{"compound": "monoclinic Ni-Pd-In-Sn compound Ni3Pd3InSn", "space_group": "Pm, #6", "method": "DFT (r2SCAN)", "remark": "doubtful", "ΔE_mix vs. P-6m2 Ni6InSn and P-6m2 Pd6InSn [meV atom⁻¹]": 48.23}